Relaxed structures from a DFT study of the reaction Ni(CH2CHCH2)(Cp)* → Ni(CH2CHCH2)* + (Cp)* on Ni/Si-terminated NiSi(111) precovered with 4.3 I per nm²

They can include metastable forms and reference structures, such as a clean host or a free molecule. Learned potentials proposed many of the starting structures, and made any amorphous part.

A slab (I5Ni42Si48), relaxed in rev-vdW-DF2 with the first 51 atoms held:
95
Lattice="12.2077 0 0 -3.6401 9.4845 0 0 0 27.5" pbc="T T F"
Si 10.925 0.632 6
Si 5.643 3.794 6
Si 0.36 6.955 6
Ni 10.224 2.833 6.214
Ni 4.942 5.995 6.214
Ni -0.341 9.156 6.214
Si 5.426 0.475 6.349
Si 0.144 3.637 6.349
Si 7.069 6.798 6.349
Si 1.746 1.488 6.425
Si 8.671 4.65 6.425
Si 3.389 7.811 6.425
Ni 3.874 2.291 6.56
Ni -1.409 5.453 6.56
Ni 5.516 8.614 6.56
Si 8.455 1.331 6.774
Si 3.172 4.492 6.774
Si -2.11 7.654 6.774
Ni 6.365 2.25 7.511
Ni 1.083 5.412 7.511
Ni 8.008 8.573 7.511
Ni -0.119 1.743 7.78
Ni 6.806 4.905 7.78
Ni 1.523 8.066 7.78
Si 9.998 2.662 8.517
Si 4.716 5.824 8.517
Si -0.567 8.985 8.517
Ni 2.372 1.702 8.731
Ni 9.297 4.863 8.731
Ni 4.015 8.025 8.731
Si 6.102 0.357 8.942
Si 4.499 2.505 8.866
Si 0.82 3.518 8.942
Si -0.783 5.667 8.866
Si 7.745 6.68 8.942
Si 6.142 8.828 8.866
Ni 8.229 1.16 9.077
Ni 2.947 4.321 9.077
Ni -2.336 7.483 9.077
Si 0.603 0.2 9.291
Si 7.528 3.361 9.291
Si 2.246 6.522 9.291
Ni 10.721 1.119 10.028
Ni 5.438 4.28 10.028
Ni 0.156 7.441 10.028
Ni 4.236 0.612 10.296
Ni -1.046 3.773 10.296
Ni 5.879 6.934 10.296
Si 2.147 1.531 11.033
Si 9.072 4.692 11.033
Si 3.789 7.854 11.033
Ni 6.711 0.564 11.228
Ni 1.44 3.741 11.195
Ni 8.361 6.909 11.248
Si 8.854 1.379 11.414
Si 3.578 4.524 11.4
Si -1.701 7.707 11.405
Si 6.808 8.717 11.411
Si 5.16 2.388 11.462
Si -0.113 5.547 11.451
Ni 2.026 6.308 11.529
Ni 0.395 0.046 11.606
Ni 7.314 3.166 11.556
Si -0.301 2.247 11.791
Si 6.601 5.387 11.79
Si 1.299 8.535 11.831
Ni 2.825 0.013 12.628
Ni 4.423 6.286 12.659
Ni 9.718 3.1 12.753
Ni -1.998 5.773 12.794
Ni 4.94 8.959 12.813
Ni 3.263 2.691 12.867
Si 6.568 0.322 13.595
Si 1.255 3.569 13.566
Si 8.196 6.56 13.628
Ni 7.4 8.795 13.6
Ni 5.776 2.572 13.662
Ni 0.45 5.747 13.672
Si 2.52 6.63 13.838
Si 7.824 3.462 13.906
Ni -0.469 1.9 13.977
Ni 6.355 5.122 13.989
Si -1.089 7.525 13.989
Si -2.704 9.374 14.034
Si 9.575 1.098 14.112
Si 4.229 4.337 14.13
Ni 1.077 8.322 14.075
Si 4.189 1.081 14.192
Si 5.83 7.318 14.239
Si -1.128 4.184 14.296
I 0.645 1.323 16.258
I 4.328 0.032 16.541
I 8.709 0.998 16.515
I 3.558 4.714 16.569
I -1.647 4.702 16.695
